Computed values

tetragonal Sc3Au2Cu intermetallic (space group P4/mmm, No. 123) by SevenNet-0 (machine-learned potential) => lowest Γ-point phonon frequency excluding acoustic modes (imaginary reported as negative) 42.28 1/cm
TiNiSi-type TiPtGe by BLYP => electronic DOS in a window of about ±0.4 eV centered on the Fermi energy 0.487 states/eV per atom
rhombohedral aluminum scandium oxide (AlSc3O6) (space group R3, No. 146) by PBEsol => V/N 10.7 Å³ per atom
BePb2S3 (space group Immm) by PBEsol => V/N 20.9 Å³ per atom
Ag2Au2Al (space group C2/m) by LDA (VWN) => electronic DOS in a window of about ±0.4 eV centered on the Fermi energy 0.266 states/eV per atom
rhombohedral Pb3Sn2S4Se (space group R3m, No. 160) by PBEsol => V/N 25.3 Å³ per atom
InGa5BAs7 (space group R3m), +3% uniaxial strain along [0001], other dimensions held by PET-OMAD-S+D3(BJ) (machine-learned potential) => strain energy per atom 8.885 meV atom⁻¹, uniaxial normal stress (compression negative) 4.305 GPa
monoclinic Hf3S2Se3Te (space group Cm, No. 8), in the unit cell of Mo3S2Se3Te by rVV10 => calculated Eg 0.00 eV
trigonal rubidium lithium tin chloride (RbLiSnCl6) (space group P312, No. 149), at 4 gigapascals by r2SCAN+D3(BJ) => calculated Eg^dir 3.516 eV
orthorhombic magnesium zinc oxide (MgZn2O3) (space group Cmc21, No. 36) by r²SCAN => formation energy from the elements -2.05 eV/atom
rhombohedral SrYB2O6 (space group R-3, No. 148) by r²SCAN => V/N 13.3 Å³ per atom
orthorhombic Ag2SiTe3 (space group Cmc21, No. 36) by PET-OMat-S (machine-learned potential) => shear modulus (VRH average) 12.76 GPa, Young's modulus (Voigt–Reuss–Hill average) 34.42 GPa, Poisson's ratio from the Hill-averaged bulk and shear moduli 0.348, aggregate compressional wave velocity VP 3.146 km/s, S-wave velocity of the polycrystalline material 1.518 km/s, Debye temperature (elastic) 161.2 K